[transition-state theory on r2SCAN+rVV10] clean InP (001) 2×4 mixed-dimer structure, reaction GeH4(g) → GeH3* + H* (dissociative adsorption; GeH3 goes to the In atom and H to the P atom) at the two atoms of one dimer (bare In and bare P), 2.77 nm² supercell (remark: this method missed its lab check on barriers): log10 of the reaction rate per free site (s⁻¹) from the gas phase at 1 Torr and 400 °C = -0.7, log10 of the reaction rate per free site (s⁻¹) from the gas phase at 1 Torr and 550 °C = 0.3, log10 of the reaction rate per free site (s⁻¹) from the gas phase at 1 Torr and 700 °C = 1.0, log10 of the rate constant (s⁻¹) for reaction from the adsorbed state at 400 °C = 5.8, log10 of the rate constant (s⁻¹) for reaction from the adsorbed state at 550 °C = 7.0, log10 of the rate constant (s⁻¹) for reaction from the adsorbed state at 700 °C = 7.9
[transition-state theory on RPBE//r2SCAN+rVV10] Si(111), with one H on each top Si atom, etch step Cl2(g) → Cl (on a further Si) + Cl (on a further Si), with the surface's Si-Si and Si-Si parted, and Si-H formed (the first reaction of Cl2 near the Ge-Si back bond of (*Si)GeCl3), 1.15 nm² cell (remark: r2SCAN+rVV10 missed its lab check on barriers; another bond may react more easily): log10 of the reaction rate per free site (s⁻¹) from the gas at 1 Torr and 25 °C = -14.9, log10 of the reaction rate per free site (s⁻¹) from the gas at 1 Torr and 250 °C = -7.5, log10 of the reaction rate per free site (s⁻¹) from the gas at 1 Torr and 600 °C = -3.5
[transition-state theory on HSE06-D3(BJ)//r2SCAN+rVV10 with a ωB97M-V cluster correction] (111)-oriented germanium in which every top surface atom carries one Br atom, etch step (*Ge)3GeBr + H(g) → (*Ge)2GeHBr + *Ge• (H• breaking the Ge-Ge back bond), 1.25 nm² surface cell (remark: r2SCAN+rVV10 missed its lab check on barriers; a lower path may exist; for an etchant aimed at that atom, though a free one may go elsewhere; semilocal DFT tends to lower or remove radicals' barriers; the saddle may be that of another motion): log10 of the reaction rate per free site in s⁻¹ from the gas phase at 1 Torr and 25 °C = -0.3, log10 of the reaction rate per free site in s⁻¹ from the gas phase at 1 Torr and 250 °C = 2.1, log10 of the reaction rate per free site in s⁻¹ from the gas phase at 1 Torr and 600 °C = 3.4
[transition-state theory on HSE06-D3(BJ)//r2SCAN+rVV10 with a CCSD(T) cluster correction] β-phase Si3N4 (0001) surface functionalized with NH2 at 6.0 groups/nm² and NH at 6.0 groups/nm², etch step (*N)2(*NH)Si(OCH3) + H2O(g) → (*N)2(*NH)Si(OH) + CH3OH(g) (H2O replacing OCH3), 1.50 nm² surface cell (remark: r2SCAN+rVV10 missed its lab check on barriers; a lower path may exist): log10 of the reaction rate per free site in s⁻¹ from the gas phase at 1 Torr and 25 °C = -36.1, log10 of the reaction rate per free site in s⁻¹ from the gas phase at 1 Torr and 250 °C = -19.9, log10 of the reaction rate per free site in s⁻¹ from the gas phase at 1 Torr and 600 °C = -11.2, log10 of the rate constant in s⁻¹ for reaction from the adsorbed state at 25 °C = -32.5, log10 of the rate constant in s⁻¹ for reaction from the adsorbed state at 250 °C = -13.4, log10 of the rate constant in s⁻¹ for reaction from the adsorbed state at 600 °C = -3.3
[transition-state theory on HSE06-D3(BJ)//r2SCAN+rVV10 with a ωB97M-V cluster correction] hydroxylated α-cristobalite SiO2(101) (single silanols, 4.9 OH/nm²), reaction O-SiH2(OH)* + H2O → O-SiH(OH)2* + H2 (co-reactant's ligand exchange; following O-H* + SiH2(NEt2)2 → O-SiH2(NEt2)* + HNEt2 and then O-SiH2(NEt2)* + H2O → O-SiH2(OH)* + HNEt2; the grafted Si is bonded to one O of the surface), 1.63 nm² supercell (remark: r2SCAN+rVV10 missed its lab check on barriers; a higher saddle may lie on the way): log10 of the reaction rate per free site (s⁻¹) from the gas phase at 1 Torr and 100 °C = -11.6, log10 of the reaction rate per free site (s⁻¹) from the gas phase at 1 Torr and 200 °C = -9.1, log10 of the reaction rate per free site (s⁻¹) from the gas phase at 1 Torr and 300 °C = -7.5, log10 of the reaction rate per free site (s⁻¹) from the gas phase at 1 Torr and 400 °C = -6.4, log10 of the rate constant (s⁻¹) for reaction from the adsorbed state at 100 °C = -10.0, log10 of the rate constant (s⁻¹) for reaction from the adsorbed state at 200 °C = -5.6
[transition-state theory on HSE06-D3(BJ)//r2SCAN+rVV10] InAs(110) clean surface, reaction Zn(CH3)2(g) → ZnCH3* + CH3* (dissociative adsorption; ZnCH3 goes to the As atom and CH3 to the In atom) at two bonded surface atoms (bare In and bare As), 1.57 nm² surface cell (remark: r2SCAN+rVV10 missed its lab check on barriers): log10 of the reaction rate per free site in s⁻¹ from the gas at 1 Torr and 550 °C = 4.4, log10 of the reaction rate per free site in s⁻¹ from the gas at 1 Torr and 700 °C = 4.1, log10 of the rate constant in s⁻¹ from the adsorbed state at 400 °C = 9.2, log10 of the rate constant in s⁻¹ from the adsorbed state at 550 °C = 9.9, log10 of the rate constant in s⁻¹ from the adsorbed state at 700 °C = 10.3
[transition-state theory on RPBE//r2SCAN+rVV10] H-covered InN(0001) surface with (2×2) periodicity and N adatoms, reaction Al(CH3)3(g) + H* → Al(CH3)2* + CH4(g) (exchange with a surface group; the molecule's C atom bonds to the surface group's H atom, and the rest of the molecule stays on the surface) at a surface N adatom, 1.30 nm² surface cell (remark: not checked against measurements): log10 of the reaction rate per free site in s⁻¹ from the gas at 1 Torr and 550 °C = -0.8, log10 of the reaction rate per free site in s⁻¹ from the gas at 1 Torr and 700 °C = -0.6, log10 of the rate constant in s⁻¹ from an intermediate at 400 °C = 1.1, log10 of the rate constant in s⁻¹ from an intermediate at 550 °C = 3.3, log10 of the rate constant in s⁻¹ from an intermediate at 700 °C = 4.9
[transition-state theory on r2SCAN+rVV10] otherwise clean GaN(10-10), reaction H2(g) + C2H5* → H* + C2H6(g) (exchange with a surface group; the molecule's H atom bonds to the surface group's C atom, and the rest of the molecule stays on the surface) at a surface Ga atom, a neighbouring N bears H, 1.32 nm² cell (remark: not checked against measurements): log10 of the reaction rate per free site in s⁻¹ from the gas at 1 Torr and 700 °C = -1.9, log10 of the reaction rate per free site in s⁻¹ from the gas at 1 Torr and 900 °C = -0.9, log10 of the reaction rate per free site in s⁻¹ from the gas at 1 Torr and 1100 °C = -0.3
[transition-state theory on rev-vdW-DF2//r2SCAN+rVV10] H-saturated diamond(111), reaction SiH3(g) + H* → SiH4(g) (abstraction by a radical) at a surface C atom, 0.88 nm² surface cell (remark: r2SCAN+rVV10 missed its lab check on barriers): log10 of the reaction rate per free site in s⁻¹ from the gas at 1 Torr and 700 °C = 2.7, log10 of the reaction rate per free site in s⁻¹ from the gas at 1 Torr and 900 °C = 3.1, log10 of the reaction rate per free site in s⁻¹ from the gas at 1 Torr and 1100 °C = 3.4
[transition-state theory on HSE06-D3(BJ)//r2SCAN+rVV10 with a ωB97M-V cluster correction] Si0.5Ge0.5(100)-(2×1):H (one H per dimer atom), etch step (*Ge)(*Si)(*SiH)GeH + HF(g) → (*Ge)(*Si)GeHF + *SiH2 (HF breaking the Ge-Si dimer bond), at the reacting Ge, whose initial neighbours H, Si, Si and Ge sit at 1.54, 2.40, 2.46 and 2.44 Å, with cleavage of the 2.46 Å bond, lateral cell area 1.22 nm² (remark: r2SCAN+rVV10 missed its lab check on barriers; one random arrangement of the alloy): log10 of the reaction rate per free site in s⁻¹ from the gas phase at 1 Torr and 25 °C = -21.6, log10 of the reaction rate per free site in s⁻¹ from the gas phase at 1 Torr and 250 °C = -10.8, log10 of the reaction rate per free site in s⁻¹ from the gas phase at 1 Torr and 600 °C = -5.0, log10 of the rate constant in s⁻¹ for reaction from the adsorbed state at 25 °C = -15.4, log10 of the rate constant in s⁻¹ for reaction from the adsorbed state at 250 °C = -3.4
[transition-state theory on HSE06-D3(BJ)//r2SCAN+rVV10] OH-terminated amorphous InGaZnO4 (6.9 OH/nm²), reaction O-SnBr3* + H2O → O-SnBr2(OH)* + HBr (co-reactant's ligand exchange; following O-H* + SnBr4 → O-SnBr3* + HBr; the grafted Sn is bonded to three O of the surface), 1.16 nm² surface cell (remark: r2SCAN+rVV10 missed its lab check on barriers; a lower path may exist; one patch of a glass that a learned potential made; other bonds change too; the barrier may be largely the molecule's release from another site; the products lie above the transition state; the saddle may be that of another motion): log10 of the reaction rate per free site in s⁻¹ from the gas at 1 Torr and 300 °C = -1.9, log10 of the reaction rate per free site in s⁻¹ from the gas at 1 Torr and 400 °C = -1.2, log10 of the rate constant in s⁻¹ from the adsorbed state at 100 °C = -8.1, log10 of the rate constant in s⁻¹ from the adsorbed state at 200 °C = -3.5, log10 of the rate constant in s⁻¹ from the adsorbed state at 300 °C = -0.5, log10 of the rate constant in s⁻¹ from the adsorbed state at 400 °C = 1.6
[transition-state theory on HSE06-D3(BJ)//r2SCAN+rVV10] clean (110) facet of rutile-structured TiO2, ligand transfer O* + COCl2 → O-COCl* + Cl*, which hands Cl to a top Ti atom (originally bonded to 5 O), 1.15 nm² surface cell (remark: not checked against measurements; sensitive to the slab's thickness): log10 of the reaction rate per free site (s⁻¹) from the gas at 1 Torr and 150 °C = 2.6, log10 of the reaction rate per free site (s⁻¹) from the gas at 1 Torr and 250 °C = 2.1, log10 of the reaction rate per free site (s⁻¹) from the gas at 1 Torr and 350 °C = 1.8, log10 of the rate constant (s⁻¹) from the adsorbed state at 150 °C = 4.4, log10 of the rate constant (s⁻¹) from the adsorbed state at 250 °C = 5.8, log10 of the rate constant (s⁻¹) from the adsorbed state at 350 °C = 6.8
[transition-state theory on HSE06-D3(BJ)//r2SCAN+rVV10] hydroxylated rutile-SnO2(110) carrying 4.7 terminal OH nm⁻² and 4.7 bridging OH nm⁻², reaction O-SnMe3* + H2O → O-SnMe2(OH)* + CH4 (co-reactant's ligand exchange; following O-H* + SnMe4 → O-SnMe3* + CH4; the grafted Sn is bonded to one O of the surface), 1.29 nm² surface cell (remark: r2SCAN+rVV10 missed its lab check on barriers; other bonds change too; sensitive to the slab's thickness): log10 of the reaction rate per free site in s⁻¹ from the gas at 1 Torr and 100 °C = -10.0, log10 of the reaction rate per free site in s⁻¹ from the gas at 1 Torr and 200 °C = -7.7, log10 of the reaction rate per free site in s⁻¹ from the gas at 1 Torr and 300 °C = -6.1, log10 of the reaction rate per free site in s⁻¹ from the gas at 1 Torr and 400 °C = -5.0, log10 of the rate constant in s⁻¹ from the adsorbed state at 100 °C = -7.8, log10 of the rate constant in s⁻¹ from the adsorbed state at 200 °C = -3.7
[transition-state theory on ωB97M-V//r2SCAN+rVV10] hydroxylated monoclinic HfO2(-111), with 2.3 terminal OH and 2.3 bridging OH per nm², reaction O-ZnEt* + H2O → O-Zn(OH)* + C2H6 (co-reactant's ligand exchange; following O-H* + ZnEt2 → O-ZnEt* + C2H6; the grafted Zn is bonded to one O and one OH of the surface), 1.31 nm² cell (remark: r2SCAN+rVV10 missed its lab check on barriers; a higher saddle may lie on the way): log10 of the reaction rate per free site in s⁻¹ from the gas at 1 Torr and 300 °C = 3.5, log10 of the reaction rate per free site in s⁻¹ from the gas at 1 Torr and 400 °C = 3.3, log10 of the rate constant in s⁻¹ from the adsorbed state at 100 °C = -1.3, log10 of the rate constant in s⁻¹ from the adsorbed state at 200 °C = 1.8, log10 of the rate constant in s⁻¹ from the adsorbed state at 300 °C = 3.8, log10 of the rate constant in s⁻¹ from the adsorbed state at 400 °C = 5.2
[transition-state theory on rev-vdW-DF2//r2SCAN+rVV10] 3C-SiC(001)-2×1, otherwise covered with H, reaction SiH3CH3(g) → SiH2CH3* + H* (dissociative adsorption) at the two atoms of one dimer (bare Si and bare Si), 1.52 nm² surface cell (remark: r2SCAN+rVV10 missed its lab check on barriers): log10 of the reaction rate per free site in s⁻¹ from the gas at 1 Torr and 1100 °C = 3.0, log10 of the reaction rate per free site in s⁻¹ from the gas at 1 Torr and 1350 °C = 2.9, log10 of the reaction rate per free site in s⁻¹ from the gas at 1 Torr and 1600 °C = 2.9, log10 of the rate constant in s⁻¹ from the adsorbed state at 1100 °C = 11.9, log10 of the rate constant in s⁻¹ from the adsorbed state at 1350 °C = 12.0, log10 of the rate constant in s⁻¹ from the adsorbed state at 1600 °C = 12.1